Relaxed structures from a DFT study of a free-standing 3.03 nm thick (0001) film of TaN (P-6m2); 21 atomic layers, both faces Ta-terminated

They can include metastable forms, forms that only their symmetry keeps from distorting, and reference structures, such as a clean host or a free molecule. Many lattices were held, and may come from another functional.

A film (10 N and 11 Ta atoms), relaxed in PBEsol:
21
Lattice="2.9372 0 0 1.4686 2.5437 0 0 0 43.9" pbc="T T F"
Ta 0 0 7.606
N 2.937 1.696 9.059
Ta 0 0 10.466
N 2.937 1.696 11.908
Ta 0 0 13.341
N 2.937 1.696 14.777
Ta 0 0 16.21
N 2.937 1.696 17.646
Ta 0 0 19.08
N 2.937 1.696 20.516
Ta 0 0 21.95
N 2.937 1.696 23.384
Ta 0 0 24.82
N 2.937 1.696 26.254
Ta 0 0 27.69
N 2.937 1.696 29.123
Ta 0 0 30.559
N 2.937 1.696 31.992
Ta 0 0 33.434
N 2.937 1.696 34.841
Ta 0 0 36.294

A film (10 N and 11 Ta atoms, spin-polarized), relaxed in r2SCAN:
21
Lattice="2.9372 0 0 1.4686 2.5437 0 0 0 43.9" pbc="T T F"
Ta 0 0 7.497
N 2.937 1.696 8.967
Ta 0 0 10.382
N 2.937 1.696 11.835
Ta 0 0 13.278
N 2.937 1.696 14.725
Ta 0 0 16.168
N 2.937 1.696 17.614
Ta 0 0 19.059
N 2.937 1.696 20.505
Ta 0 0 21.95
N 2.937 1.696 23.395
Ta 0 0 24.841
N 2.937 1.696 26.286
Ta 0 0 27.732
N 2.937 1.696 29.175
Ta 0 0 30.622
N 2.937 1.696 32.065
Ta 0 0 33.518
N 2.937 1.696 34.933
Ta 0 0 36.403
